Simulation summary

According to LAK, ordered AlAs0.75P0.25 (space group P-43m) has an E_form of -0.62 eV per atom.

At the PBE+D3(BJ) level, a two-dimensional structure of Sn4TeS3Se4 (space group P3m1) (1 layer) shows a cleavage energy of 0.36 J/m^2.

According to PET-OMat-S (machine-learned potential), the Ta2V3Si (10-10) surface (space group P6_3/mmc) (4.2 Å film) has a specific surface energy of 2.69 J/m^2.

According to MS2, the niobium monosulfide (11-20) surface (space group P-6m2) (4.9 Å film) has a near-Fermi-level density of states (DOS, window half-width ≈ 0.2 eV) of 0.200 states/eV per atom.